| formula | system | functional | remark | molecular desorption activation energy from the local Arrhenius slope at 400 °C [eV] | log10 of the frequency factor for molecular desorption in s⁻¹ at 400 °C | log10[k_des,mol (s⁻¹)] at 250 °C | log10[k_des,mol (s⁻¹)] at 400 °C | log10[k_des,mol (s⁻¹)] at 550 °C |
|---|---|---|---|---|---|---|---|---|
| bare (0001) face of ruthenium | MoO2Cl2 adsorbed on a full inhibitor layer of ethanol (bound by EtOH → C2H5O* + ½ H2; 5.7 per nm²), 1.57 nm² supercell | transition-state theory on r2SCAN+rVV10 | not checked against measurements; the adsorbed precursor is ionized, so this holds only at about one per cell; with estimated vibrations | 0.57 | 16.4 | 10.9 | 12.1 | 12.9 |